crystal	case	theory	remark	work of cleaving inside the Cu, leaving its interfacial layer attached [J/m²]
coincidence interface of Cu(111) with Ru(0001)	13:12 surface cells in registry, relative rotation 16.1°, ruthenium strained by -2.7% and -2.7%	RPBE	not checked against measurements; an idealized interface	2.30